Simulation summary

PBEsol on HSE06 geometries run on wurtzite ZnO in P63mc, Cu on Zn's site next to Mg on Zn's site, charge +1, spin 1, about C1 symmetry, nucleus: Zn with 4 O at 1.95 to 2.04 Å, 3.31 Å from the atom with the most spin (remark: the isotropic part lacks core polarization) finished: isotropic part of the zinc-67 hyperfine coupling = -3.22 MHz, b(⁶⁷Zn) (hyperfine convention A∥ = a + 2b) = -0.53 MHz